- Ba₃Tm₂O₅Cl₂ [I4/mmm, No. 139]: TM largest single-site spin moment (m_max) 1.878 μ_B
- AgIn3P2Te2 [P-4m2], S substituting for P, 1 in 8: mBEEF substitution energy E_sub 0.16 eV
- AgBO₂ [I4̄2d, No. 122]: HSE06 computed largest gap near E_F 2.882 eV, computed energy separation between the highest filled and lowest empty states 2.882 eV
- Pd7Ag5 [Pmm2], neutral Ag vacancy (next to 5 Ag and 7 Pd), 36-atom cell: r2SCAN average outward movement of the atoms coordinating the defect site -0.043 Å, maximum host-atom displacement 0.148 Å
- La₂YSb₂ [P4/mbm, No. 127], substitutional silicon impurity at the antimony site, 1 in every 16 substituted: r2SCAN N(E) within ~0.4 eV of E_F 0.801 states/eV per atom
- CoNbGe2 [P4/nmm], (100) surface, 9.2 Å film: vdW-DF3-opt2 computed band gap E_g 0.00 eV
- CsAu2As [Cmcm]: HSE06 D_calc 7.240 g/cc, average nearest-neighbour interatomic distance 2.775 Å, unit cell dimension a 4.769 Å, unit-cell edge length b 14.92 Å, lattice constant c 7.759 Å, mean nearest-neighbour (NN) distance of arsenic for a coordination number of 4 2.457 Å
- InGa₃Al₂As₆ [P1, No. 1], substitutional silicon impurity at the arsenic site (site 6 of 6), 1 in every 12 substituted: PBEsol substitution energy E_sub 1.75 eV